W3SnS4Se4 (Pm), neutral Se vacancy (site 1 of 4), 24-atom cell, from the pure elements | rVV10 | E_form 0.39 eV
Cs2Zn3S4 (Ibam), neutral sulfur-site vacancy (V_S), 36-atom simulation cell, with respect to the elemental phases | GGA-PBEsol | E_form 3.12 eV
Cd5ZnS5Te (P3m1), neutral sulfur-site vacancy (V_S) (site 2 of 5), 36-atom simulation cell, with respect to the elemental phases | mBEEF (remark: doubtful: it includes the strain energy of another functional's geometry) | E_form 2.90 eV
Ni8InSn2 (Immm), neutral nickel-site vacancy (V_Ni) (11-fold site), 33-atom simulation cell, with respect to the elemental phases | r²SCAN-L (remark: doubtful: it includes the strain energy of another functional's geometry) | E_form 0.68 eV
ordered AlAs0.5Sb0.5 (Pmm2), neutral antisite aluminum on the arsenic sublattice (Al_As) (site 2 of 2), 48-atom simulation cell, with respect to the elemental phases | LDA (remark: doubtful: it includes the strain energy of another functional's geometry) | E_form 3.06 eV
TaAgS2 (P63/mmc), neutral Ag vacancy, 32-atom cell, from the pure elements | PET-OMat-S (machine-learned potential) | E_form -0.08 eV
K3Nb2BiO9 (P-3m1), neutral K vacancy (site 1 of 2), 30-atom cell, from the pure elements | HSE (remark: doubtful: it includes the strain energy of another functional's geometry) | E_form 5.44 eV
Sc4IrAl3 (Pmmm), neutral scandium-site vacancy (V_Sc) (next to 6 Al, 2 Ir and 6 Sc), 32-atom simulation cell, with respect to the elemental phases | HSE (remark: doubtful: it includes the strain energy of another functional's geometry) | E_form 1.82 eV
ScTi2Ga4 (I4/mmm), neutral antisite gallium on the scandium sublattice (Ga_Sc), 28-atom simulation cell, with respect to the elemental phases | GGA-PBEsol | E_form 2.59 eV
CsClF6 (R-3), neutral hydrogen interstitial defect (H_i), 24-atom simulation cell, with respect to the elemental phases | SevenNet-l3i5+D3(BJ) (machine-learned potential) | E_form -2.98 eV
Bi2Sb4SeTe8 (P3m1), neutral bismuth-site vacancy (V_Bi) (site 1 of 2), 45-atom simulation cell, with respect to the elemental phases | r²SCAN+D4 (remark: doubtful: it includes the strain energy of another functional's geometry) | E_form 2.25 eV
ScRh4Ga3 (Pmmm), neutral Rh-on-Ga antisite (next to 4 Ga, 8 Rh and 2 Sc), 32-atom cell, from the pure elements | r²SCAN+SOC (remark: doubtful: it includes the strain energy of another functional's geometry) | E_form 1.61 eV